Calculated properties

[SCAN] MgCdTeSe in No. 123, 1 + 1 superlattice: density of states N(E) averaged over approximately EF ± 0.4 eV = 0.166 states/eV per atom
[r2SCAN meta-GGA] FeWP2 in P63/mmc: density of states N(E) averaged over approximately EF ± 0.4 eV = 0.682 states/eV per atom